Computed values

When tetragonal LiAgScAlS4 (space group I-4) is calculated with PET-OMat-S (machine-learned potential), the elastic stiffness coefficient c44 is 17.28 GPa, the Poisson's ratio (Hill) is 0.368, the polycrystalline longitudinal elastic wave velocity v_l is 4.732 km/s, the v_t (polycrystal) is 2.163 km/s and the θ_D^el is 257.8 K.
We ran Stillinger-Weber (force field) on Hg4Se2STe (space group I-42m) and found that its elastic stiffness coefficient c44 is 22.56 GPa, its Poisson's ratio (Hill) is 0.342, its polycrystalline longitudinal elastic wave velocity v_l is 3.087 km/s, its v_t (polycrystal) is 1.512 km/s and its θ_D^el is 165.3 K.
We ran r²SCAN on cubic TaIrCoCu (space group F-43m) and found that its elastic stiffness coefficient c44 is 130.9 GPa and its Poisson's ratio (Hill) is 0.387.
We ran PET-OMAD-S (machine-learned potential) on rhombohedral Pb3GeSe4 (space group R-3m) and found that its elastic stiffness coefficient c44 is 44.71 GPa, its Poisson's ratio (Hill) is 0.293, its polycrystalline longitudinal elastic wave velocity v_l is 3.272 km/s, its v_t (polycrystal) is 1.772 km/s and its θ_D^el is 197.2 K.
We ran PET-MAD-S 1.6 (machine-learned potential) on rhombohedral K2InBiI6 (space group R3) and found that its elastic stiffness coefficient c44 is 6.20 GPa, its Poisson's ratio (Hill) is 0.363, its polycrystalline longitudinal elastic wave velocity v_l is 2.087 km/s, its v_t (polycrystal) is 0.967 km/s and its θ_D^el is 89.97 K.
When trigonal Al4NP2As (space group P3m1) is calculated with GFN1-xTB (tight binding), the elastic stiffness coefficient c44 is 24.20 GPa, the Poisson's ratio (Hill) is 0.315, the H_V (empirical estimate) is 4.531 GPa, the polycrystalline longitudinal elastic wave velocity v_l is 6.312 km/s, the v_t (polycrystal) is 3.279 km/s and the θ_D^el is 407.7 K.
When Sc3PtGa5 (space group P-62m) is calculated with MACE-MPA-0 (machine-learned potential), the elastic stiffness coefficient c44 is 67.66 GPa, the Poisson's ratio (Hill) is 0.276, the polycrystalline longitudinal elastic wave velocity v_l is 4.832 km/s, the v_t (polycrystal) is 2.688 km/s and the θ_D^el is 340.9 K.
When rhombohedral MgHg4SSe4 (space group R3m) is calculated with PET-OMat-S (machine-learned potential), the elastic stiffness coefficient c44 is 12.71 GPa, the Poisson's ratio (Hill) is 0.347, the polycrystalline longitudinal elastic wave velocity v_l is 3.062 km/s, the v_t (polycrystal) is 1.483 km/s and the θ_D^el is 161.1 K.
We ran EAM (force field) on rhombohedral MgTi3Co4 (space group R-3m) and found that its elastic stiffness coefficient c44 is 26.39 GPa, its Poisson's ratio (Hill) is 0.404, its polycrystalline longitudinal elastic wave velocity v_l is 5.307 km/s, its v_t (polycrystal) is 2.132 km/s and its θ_D^el is 292.1 K.
We ran SevenNet-l3i5 (machine-learned potential) on rhombohedral Sn3NO4F3 (space group R3) and found that its elastic stiffness coefficient c44 is 4.00 GPa, its Poisson's ratio (Hill) is 0.361, its polycrystalline longitudinal elastic wave velocity v_l is 1.879 km/s, its v_t (polycrystal) is 0.875 km/s and its θ_D^el is 110.8 K.
We ran PET-OMat-S (machine-learned potential) on rhombohedral HgCd3S4 (space group R3m) and found that its elastic stiffness coefficient c44 is 15.29 GPa, its Poisson's ratio (Hill) is 0.348, its polycrystalline longitudinal elastic wave velocity v_l is 3.808 km/s, its v_t (polycrystal) is 1.839 km/s and its θ_D^el is 206.8 K.
We ran GFN1-xTB (tight binding) on tetragonal GaAl4P5 (space group I-4m2) and found that its elastic stiffness coefficient c44 is 48.20 GPa, its Poisson's ratio (Hill) is 0.266, its H_V (empirical estimate) is 5.657 GPa, its polycrystalline longitudinal elastic wave velocity v_l is 6.782 km/s, its v_t (polycrystal) is 3.831 km/s and its θ_D^el is 455.3 K.
When BeCd6Se7 (space group R3) is calculated with PET-OMAD-S+D3(BJ) (machine-learned potential), the elastic stiffness coefficient c44 is 14.78 GPa, the Poisson's ratio (Hill) is 0.365, the polycrystalline longitudinal elastic wave velocity v_l is 3.752 km/s, the v_t (polycrystal) is 1.728 km/s and the θ_D^el is 197.5 K.
We ran PBEsol on trigonal CsGeO6Cl (space group P312) and found that its elastic stiffness coefficient c44 is 13.60 GPa, its Poisson's ratio (Hill) is 0.301, its polycrystalline longitudinal elastic wave velocity v_l is 5.022 km/s, its v_t (polycrystal) is 2.679 km/s and its θ_D^el is 364.1 K.
When trigonal AgLaPt2Al2 (space group P-3m1) is calculated with PET-MAD-S 1.6 (machine-learned potential), the elastic stiffness coefficient c44 is 37.73 GPa, the Poisson's ratio (Hill) is 0.319, the polycrystalline longitudinal elastic wave velocity v_l is 3.986 km/s, the v_t (polycrystal) is 2.056 km/s and the θ_D^el is 255.8 K.
When hexagonal SiSn (space group P63mc) is calculated with MACE-MPA-0 (machine-learned potential), the elastic stiffness coefficient c44 is 24.08 GPa, the Poisson's ratio (Hill) is 0.330, the H_V (empirical estimate) is 3.968 GPa, the polycrystalline longitudinal elastic wave velocity v_l is 4.820 km/s, the v_t (polycrystal) is 2.427 km/s and the θ_D^el is 269.0 K.
We ran PET-OMat-S (machine-learned potential) on trigonal Ta2W3Co4 (space group P-3m1) and found that its elastic stiffness coefficient c44 is 32.48 GPa, its Poisson's ratio (Hill) is 0.405, its polycrystalline longitudinal elastic wave velocity v_l is 4.398 km/s, its v_t (polycrystal) is 1.755 km/s and its θ_D^el is 243.2 K.
We ran MACE-MPA-0 (machine-learned potential) on tetragonal Pd5GaP (space group P4/mmm) and found that its elastic stiffness coefficient c44 is 57.64 GPa, its Poisson's ratio (Hill) is 0.332, its polycrystalline longitudinal elastic wave velocity v_l is 4.801 km/s, its v_t (polycrystal) is 2.405 km/s and its θ_D^el is 324.6 K.
We ran MACE-MPA-0 (machine-learned potential) on AlW4Mo5 (space group P4/mmm) and found that its elastic stiffness coefficient c44 is 101.9 GPa, its Poisson's ratio (Hill) is 0.318, its polycrystalline longitudinal elastic wave velocity v_l is 5.670 km/s, its v_t (polycrystal) is 2.928 km/s and its θ_D^el is 389.6 K.
We ran MACE-MPA-0 (machine-learned potential) on Y6PdIn2 (space group P-62m) and found that its elastic stiffness coefficient c44 is 27.02 GPa, its Poisson's ratio (Hill) is 0.289, its polycrystalline longitudinal elastic wave velocity v_l is 3.504 km/s, its v_t (polycrystal) is 1.908 km/s and its θ_D^el is 207.6 K.
We ran PBEsol on hexagonal NaAuSe (space group P63/mmc) and found that its elastic stiffness coefficient c44 is 8.21 GPa, its Poisson's ratio (Hill) is 0.375, its polycrystalline longitudinal elastic wave velocity v_l is 2.789 km/s, its v_t (polycrystal) is 1.248 km/s and its θ_D^el is 148.3 K.
When tetragonal Ti4CoCu3 (space group I4mm) is calculated with SevenNet-l3i5 (machine-learned potential), the elastic stiffness coefficient c44 is 50.05 GPa, the Poisson's ratio (Hill) is 0.368, the polycrystalline longitudinal elastic wave velocity v_l is 5.574 km/s, the v_t (polycrystal) is 2.548 km/s and the θ_D^el is 353.8 K.
When HgCoS2 (space group R-3m) is calculated with LDA, the elastic stiffness coefficient c44 is -1.40 GPa.
When trigonal In5AlN3P3 (space group P3m1) is calculated with PET-OMAD-S (machine-learned potential), the elastic stiffness coefficient c44 is 29.80 GPa, the Poisson's ratio (Hill) is 0.323, the H_V (empirical estimate) is 5.465 GPa, the polycrystalline longitudinal elastic wave velocity v_l is 5.119 km/s, the v_t (polycrystal) is 2.617 km/s and the θ_D^el is 325.6 K.
We ran SevenNet-0 (machine-learned potential) on Nb2W4Mo3 (space group P-3m1) and found that its elastic stiffness coefficient c44 is 38.67 GPa, its Poisson's ratio (Hill) is 0.430, its polycrystalline longitudinal elastic wave velocity v_l is 4.855 km/s, its v_t (polycrystal) is 1.700 km/s and its θ_D^el is 225.8 K.
When rhombohedral CdNiC2O6 (space group R-3) is calculated with SevenNet-0 (machine-learned potential), the elastic stiffness coefficient c44 is 29.98 GPa, the Poisson's ratio (Hill) is 0.342, the polycrystalline longitudinal elastic wave velocity v_l is 5.680 km/s, the v_t (polycrystal) is 2.786 km/s and the θ_D^el is 424.4 K.
When Rh5Mn (space group P-3m1) is calculated with SevenNet-l3i5 (machine-learned potential), the elastic stiffness coefficient c44 is 85.20 GPa, the Poisson's ratio (Hill) is 0.296, the polycrystalline longitudinal elastic wave velocity v_l is 5.122 km/s, the v_t (polycrystal) is 2.757 km/s and the θ_D^el is 380.7 K.
We ran SevenNet-0 (machine-learned potential) on trigonal WCrSi4C6 (space group P3m1) and found that its elastic stiffness coefficient c44 is 59.58 GPa, its Poisson's ratio (Hill) is 0.342, its polycrystalline longitudinal elastic wave velocity v_l is 7.500 km/s, its v_t (polycrystal) is 3.677 km/s and its θ_D^el is 557.3 K.
When rhombohedral Mg6S5Te (space group R3) is calculated with PET-OMat-S (machine-learned potential), the elastic stiffness coefficient c44 is 16.15 GPa, the Poisson's ratio (Hill) is 0.344, the polycrystalline longitudinal elastic wave velocity v_l is 5.441 km/s, the v_t (polycrystal) is 2.653 km/s and the θ_D^el is 304.8 K.
When tetragonal Nb2Pt (space group P4/nmm) is calculated with SevenNet-l3i5 (machine-learned potential), the elastic stiffness coefficient c44 is 35.32 GPa, the Poisson's ratio (Hill) is 0.406, the polycrystalline longitudinal elastic wave velocity v_l is 4.390 km/s, the v_t (polycrystal) is 1.744 km/s and the θ_D^el is 226.1 K.
We ran MACE-MPA-0 (machine-learned potential) on tetragonal Zr2MnIr2CoAl2 (space group P-4m2) and found that its elastic stiffness coefficient c44 is 99.98 GPa, its Poisson's ratio (Hill) is 0.328, its polycrystalline longitudinal elastic wave velocity v_l is 5.117 km/s, its v_t (polycrystal) is 2.587 km/s and its θ_D^el is 346.8 K.
When tetragonal CuAgHgSnTe4 (space group I-4) is calculated with SevenNet-0 (machine-learned potential), the elastic stiffness coefficient c44 is 11.68 GPa, the Poisson's ratio (Hill) is 0.399, the polycrystalline longitudinal elastic wave velocity v_l is 2.873 km/s, the v_t (polycrystal) is 1.178 km/s and the θ_D^el is 123.8 K.